Crystal; Case; Functional; Remark; Stable charge state across the Si0.5Ge0.5 band gap [e]
threefold-coordinated Si atom (neighbors Ge, O and Si) with Cl added near the interface of HfO2/SiO2 on Si0.5Ge0.5(001) biaxially strained to match Si; d = 0.4 Å from interface 4 into Si0.5Ge0.5, lower Si0.5Ge0.5(001)/SiO2 interface; HSE06; "one site in one model; shallow levels aren't counted; a lower structure may be missing"; 0.00